Calculated properties

When C$_{4}$H$_{4}$N$_{2}$ (P2$_{1}$/c) is calculated with r2SCAN+rVV10 shifted to the HSE06 gap, the direct optical absorption onset E$_{onset}$ at 1 μm⁻¹ is 4.39 eV, the calculated onset energy in excess of the band gap E$_{g}$ is 0.38 eV, the direct optical absorption onset E$_{onset}$ at 10 μm⁻¹ is 5.75 eV, the direct absorption coefficient at 589 nm is 0.00 per μm and the ideal PCE at 0.5 μm absorber thickness (direct transitions only) is 0.0 %.
We ran r2SCAN on Yb5Pb3 (P63/mcm) and found that its L* (CIELAB colour) is 74, its a* value is -1, its CIE 1976 b* coordinate is 0.00 and its C* is 1.